a C vacancy near the interface of SiO2 on the polar faces of 4H-SiC, 0.6 Å into the 4H-SiC from interface 2, the C face, (000-1), of 4H-SiC against SiO2, at a site bonded to 4 Si; hybrid DFT (HSE06) (remark: one site in one model); total spin magnetization in charge state -1: 1 μ_B; d(Si–Si), shortest across the vacancy in the -1 charge state: 2.39 Å; largest Hirshfeld-projected spin on any one atom, an Si atom, charge state -1: 0.24 μ_B